First-principles data

[hybrid DFT (HSE06)] vacant Si site near the SiO2/4H-SiC interface, SiO2 on both polar faces, 3.2 Å inside 4H-SiC from interface 1, where its Si face (0001) meets SiO2, site bonded to 4 C (remark: one site in one model): net spin moment (charge state -2) = 2 μB, shortest distance across the vacancy, C-C (charge state -2) = 3.33 Å, largest Hirshfeld spin of one atom, on C (charge state -2) = 0.45 μB
[DFT (r2SCAN)] orthorhombic disilicon dinitride oxide (Cmc2_1), Pb_Si defect: Bader charge of the Pb atom (defect charge 0) = 1.91 e, Bader charge of the Pb atom (defect charge -2) = 1.21 e, Bader charge of the Pb atom (defect charge -4) = 0.71 e
[DFT (r2SCAN)] N on O's site in amorphous InGaZnO4, at an O site originally bonded to Ga at 1.92 Å, Zn at 1.94 Å, Zn at 1.99 Å, Zn at 2.06 Å, Fermi level at the conduction band minimum, against ½N2 and ½O2 (remark: a learned potential made the glass; not checked against measurements, and a related check on crystals missed; one site in one model): formation energy (charge +1) = 5.85 eV, formation energy (charge -1) = 3.76 eV
[r²SCAN+rVV10] Sc-doped polar orthorhombic ZrO2 (Pca2₁) with Sc on 6.25% of cation sites and charge-compensating vacancies on 1.56% of O sites, (111) epitaxial film, -3% biaxial strain, alloy modeled by one Zr30Sc2O63 SQS: mean Born effective charge of Sc = 3.96 e, mean Born effective charge of Zr = 5.35 e, mean Born effective charge of O = -2.67 e
[B3LYP-D4/C-PCM] second TS in the aqueous Zr-O bond-breaking reaction between HCl and the Zr(OH)3-OZr(OH)3 cluster model of ZrO2, 3 further explicit waters, etchant at 1 mol/L, its parts already together, a path on which the metal first binds the new group; at this point: Zr-O breaks: Zr-O distance (bond to the leaving group) = 3.163 Å, magnitude of the imaginary frequency = 101 cm-1
[r²SCAN+rVV10] TiN(111), with a full layer of O in the places of the next N, band of the symmetric Ti-O stretch of O bonded to three Ti (mixed with the motion of the slab's own bonds; the 3rd highest in wavenumber of 3 such; 2 modes per cell), 0.9 nm² cell (remark: an idealized termination; less sure, as it couples to atoms that were held): share of the named motion in the band = 52 %
[one-shot HSE06 on r²SCAN+rVV10 orbitals and geometries] freestanding (111)-oriented Hf0.5Zr0.5O2 thin film 3 cation layers thick, cut from the ferroelectric orthorhombic Pca2_1 phase, c as the polar axis, Hf layers alternating with Zr layers, each surface carrying 4 adsorbed H2O per 45 Å² (remark: not checked against measurements; includes the effect of the field from its faces' net charge): excess energy per surface area (mean of both faces, relative to the crystal and free H2O at 0 K) = -0.153 J/m², energy relative to the bulk monoclinic (P21/c) phase and free H2O at 0 K = -6.0 meV per cation
[r²SCAN+rVV10] Ge-doped monoclinic Hf0.5Zr0.5O2 (P21/c) with 3.12% of cation sites doped and uncompensated O vacancies on 3.12% of O sites, fully relaxed Zr16Hf15GeO62 supercell, one special quasi-random structure: density = 7.775 g/cm³, effective polar phonon frequency = 347 cm-1
[transition-state theory on r²SCAN+rVV10] Cl/Si(001)-(2×1) with one subsurface C atom under the active site, reaction GeH4(g) + Cl* → H* + GeH3Cl(g) (exchange with a surface group; the two bonds swap partners) at a surface Si atom, A = 2.36 nm² per surface cell (remark: not checked against measurements): log10 of the rate of crossing the barrier in s⁻¹ (from the gas at 1 Torr, per free site, 400 °C) = -8.6, log10 of the rate of crossing the barrier in s⁻¹ (from the gas at 1 Torr, per free site, 600 °C) = -5.9, log10 of the rate of crossing the barrier in s⁻¹ (from the gas at 1 Torr, per free site, 800 °C) = -4.2, log10 of the rate of crossing the barrier in s⁻¹ (from the gas at 1 Torr, per free site, 1000 °C) = -3.1
[DFT (PBEsol)] fcc copper, Al_Cu defect (remark: this method missed its lab check): change in formation energy at a hydrostatic volume change of -1.5% = 43 meV, change in formation energy at a hydrostatic volume change of +1.5% = -41 meV, change in formation energy at -2% biaxial strain in the (111) plane = 64 meV, change in formation energy at +2% biaxial strain in the (111) plane = -79 meV, change in formation energy at -1% strain under uniaxial stress along [100] = 2 meV, change in formation energy at +1% strain under uniaxial stress along [100] = -8 meV
[ωB97M-V//r²SCAN+rVV10 with a CCSD(T) cluster correction] Cl-covered pseudomorphic Si0.5Ge0.5(001)-2×1 with the in-plane lattice of Si, film strain −2.0%, reaction SiCl2(g) + Cl* → SiCl3* (insertion in a surface bond) at a surface Si atom, A = 2.36 nm² per surface cell (remark: not checked against measurements; one random arrangement of the alloy): adsorption energy before reaction (negative if bound) = -0.32 eV, reaction energy (from the separated reactants to the product) = -1.66 eV
[ωB97M-V//ωB97X-D3(BJ)] gas-phase dissociative ionization e⁻ + SiMe2(OiPr) → SiMe(OiPr) + CH3⁺ + 2 e⁻ (remark: not checked against measurements): thermochemical threshold energy at 0 K = 11.80 eV
[rev-vdW-DF2 on r²SCAN+rVV10 geometries] hydrogenated amorphous silicon nitride (SiN:H) with 20% H (modelled as Si44N62H26), one H2O molecule, at one cell's lowest site, centred 2.13 Å from the nearest atom of the undisturbed glass, closest contact H to N 1.90 Å (remark: not checked against measurements; the glass is a bond-switching model; for the intact gas, which may also react with the glass): solution energy (from the free gas, negative if bound) = -0.86 eV
[DFT (LDA)] Pca2₁ ZrO2 with 6.25% Ti on the cation sites, on a (111) polar-phase template at -3% epitaxial strain, in its own energetically favored orientation, one Zr30Ti2O64 quasirandom configuration (remark: not checked against measurements): shortest edge of the pseudocubic cell = 4.949 Å, middle edge of the pseudocubic cell = 4.956 Å, longest edge of the pseudocubic cell = 5.133 Å
[harmonic transition-state theory on r²SCAN+rVV10//rev-vdW-DF2] the reaction BF* → B* + F* on Mo(321) (remark: the same calculation in rev-vdW-DF2 missed its lab check on barriers): log10 of the forward rate constant in s⁻¹ (200 °C) = 6.5, log10 of the forward rate constant in s⁻¹ (300 °C) = 7.6, log10 of the forward rate constant in s⁻¹ (400 °C) = 8.3, log10 of the backward rate constant in s⁻¹ (300 °C, per site at unit coverages) = 2.2
[ωB97M-V//ωB97X-D3(BJ)] gaseous Ir(OAc)2, name: bis(acetato)iridium (remark: not checked against measurements): vertical ionization energy = 8.19 eV, adiabatic ionization energy = 7.98 eV, vertical electron affinity = 0.95 eV, adiabatic electron affinity = 1.16 eV, anion vertical detachment energy = 1.29 eV
[PBEsol on HSE06 geometries] α-quartz germanium dioxide, N_O defect, Q = +1, S = 1, ~C1 (remark: a lower, rearranged state exists): net spin on all the Ge atoms = 0.00 electrons, net spin on all the N atoms = 1.69 electrons, net spin on all the O atoms = 0.32 electrons
[PBEsol on r²SCAN geometries] silicon nitride, primary knock-on nitrogen atom, β-Si3N4, 182-atom supercell, T = 0 K, single 46.9 eV recoil event, site not on a 3-fold axis, coordinated by 3 Si, initial velocity ≈3° from directly toward one bonded atom, 3° from the vector to a bonded atom and 90° from [0001], Si lying 1.7 Å along and 0.1 Å off the recoil line (remark: not checked against measurements): potential energy over the perfect crystal's (at the trajectory's highest frame) = 32.75 eV
[PBE0-D3(BJ)//ωB97X-D3(BJ)] gas-phase Ru(CO)3⁺ production via e⁻ + Ru(C2H4)(CO)3 → Ru(CO)3⁺ + C2H4 + 2e⁻ (remark: not checked against measurements): thermochemical threshold energy at 0 K = 9.04 eV
[optB88-vdW on rev-vdW-DF2 geometries] bare anatase TiO2(101), ordered monolayer of the alcohol C18H38O (R-OH → RO* + H*, R = octadecyl, H* on a surface anion), 3.45 molecules per nm², 2 per cell (remark: not checked against measurements; protons moved, so the layer isn't quite the equation's product): reaction energy per molecule (from the uncoated surface and the gas, negative if favourable) = -3.10 eV
[r²SCAN on r²SCAN+rVV10 geometries] α-cristobalite SiO2(101) surface with 4.9 single silanol groups per nm², adsorbed product of the step Hf-O-H* + ZrCl4 → Hf-O-ZrCl3* + HCl (earlier: HfCl4 binds at O-H and loses Cl as HCl, then H2O replaces the grafted group's Cl with OH, releasing HCl (three times)), adsorbate coverage of 0.61 per nm² (remark: the product may have lower forms): shift of the vacuum level by the adsorbate (relative to the adsorbate-free surface) = -0.02 eV
[LAK on r²SCAN geometries] amorphous multicomponent oxide with In, Ga and Zn cations in a mole ratio of 1:4:1, In atom (with a share of the trapped electrons; neighbours O at 2.10, 2.13 and 2.59 Å; nearest metal In at 2.88 Å; 2.77 Å from the defect) at interstitial H (charge -1; as a hydroxyl; nearest metals Ga at 2.6 Å, In at 2.7 Å, In at 2.8 Å, In at 2.9 Å and Zn at 2.9 Å) (remark: such values missed their lab check, which had only other elements; a learned potential made the glass; metals trap two of the electrons, and in HSE06 such forms are almost never as stable as charge +1; includes a lasting rearrangement of the glass): quadrupole coupling C_Q of ¹¹⁵In = -505 MHz, field-gradient asymmetry η = 0.86
[HSE06 on r²SCAN+rVV10 geometries] freestanding (001)-oriented HfO2 thin film 6 cation layers thick, cut from the ferroelectric orthorhombic Pca2_1 phase, polar axis ∥ c, biaxial strain ε = +3%, 1 × (OH⁻ on the +P face, H⁺ on the −P face) added per 28 Å² surface cell (remark: not checked against measurements; sensitive to the arrangement of H; the k-mesh can miss a band edge): electron affinity (from the bulk band edge, polarization's positive face) = 1.53 eV, electron affinity (from the bulk band edge, polarization's negative face) = 0.92 eV
[r²SCAN+rVV10] wz-AlN with a cation-site Gd concentration of 25%, 0 GPa, Al36Gd12N48 quasirandom supercell, single configuration, one polar domain: clamped-ion piezoelectric constant e33 = -0.56 C/m², internal-strain part of the piezoelectric constant e33 = 2.26 C/m², clamped-ion elastic constant C33 = 385 GPa